Q: What does CCSD(T)//ωB97X-D3(BJ) give for the gas-phase ion-pair formation e⁻ + S(OH)(OEt) → S(OH)⁻ + OEt⁺ (rearranged) + e⁻ (remark: not checked against measurements)?
A: The thermodynamic threshold (T = 0 K) is 7.49 eV.

Task: estimate the transition-state theory on r²SCAN+rVV10 (no better than guessing on published processes) result for the initial uptake of tetrakis(dimethylamido)hafnium after the inhibitor aniline (100 Pa; a layer with a one-molecule gap in each cell wherever it stays) on bare W(110) versus amorphous Si2N2O with 1.7 NH2, 3.4 OH and 3.4 NH per nm² (precursor pressure of 10 Pa) (remark: this method missed its lab check on sticking probabilities; first steps on ideal surfaces, not a film's selectivity; one patch of a glass that a learned potential made; the slab has a lower form; this approach missed its lab check on selectivity; uptake on W(110) may be too high).
Answer: log10 of the uptake selectivity for W(110) over Si₂N₂O (ratio of rates) at 150 °C 0.0 and log10 of the uptake selectivity for W(110) over Si₂N₂O (ratio of rates) at 250 °C 1.1

Task: estimate the DFT-LDA result for the polar Pca2₁ phase of Hf₀.₅Zr₀.₅O₂ with 6.25 cat.% Ge ((111) film, εxx = εyy = -2%, single SQS cell (Hf₁₅Zr₁₅Ge₂O₆₄), lowest unconstrained switching pathway found, 32 f.u. switched) (remark: not checked against measurements; the path passes a structure below both polar states).
Answer: switching barrier Eb 2.3 meV per formula unit

Q: What does DFT (r2SCAN) give for an O atom (bonded to 2 In and 2 Ga; to 1 In, 2 Ga and 1 Zn without the defect; 2.62 Å from the defect) at interstitial H (charge -1; as H on metal; nearest metals Zn at 1.7 Å, Ga at 1.7 Å, Zn at 2.3 Å, Zn at 2.7 Å and Ga at 3.1 Å) in amorphous 4:1:1 indium-gallium-zinc oxide (remark: not checked against measurements; a learned potential made the glass; usually not the lowest form at this charge; without the cell's charged background, about 0.2 eV higher per unit of positive charge; with the core hole its sign may differ)?
A: The O 1s binding energy shift in the initial-state approximation, relative to the O mean in the pristine film is 0.04 eV and the initial-state ΔBE(O 1s) vs. the same atom without the defect is -0.17 eV.

Q: What does r²SCAN+rVV10 give for a 3-atom Ir cluster on α-cristobalite SiO2(101) with 4.9 F per nm² (unreacted with the surface) (remark: this method missed its lab check; rests on an intact structure that is metastable against reacting with the surface)?
A: The energy of the heaped or upright form less the flat-lying form is -1.09 eV.

Q: What does optB88-vdW//rev-vdW-DF2 give for Al(N(CH3)2)(CH3)2 adsorbed on Mo(111) (remark: the same calculation in rev-vdW-DF2 missed its lab check on binding energies)?
A: The Gibbs adsorption energy within the harmonic approximation at 200 °C and 10 Pa is -1.94 eV, the Gibbs adsorption energy within the harmonic approximation at 300 °C and 10 Pa is -1.63 eV and the Gibbs adsorption energy within the harmonic approximation at 400 °C and 10 Pa is -1.32 eV.

Q: What does HSE06-D3//r²SCAN+rVV10 give for SiMe3(NMe2) adsorbed on bare β-Ga2O3(010) (adsorbed without dissociation, 0.73/nm²) (remark: not checked against measurements; the surface is metastable, as it has a lower form)?
A: The adsorption energy, negative when adsorption is favourable is -2.04 eV.

Task: estimate the B3LYP-D4/C-PCM with no outer waters result for [TiF₅(OH)]²⁻(aq) (octahedral structure, 2S + 1 = 1).
Answer: highest ν_harm 3809 1/cm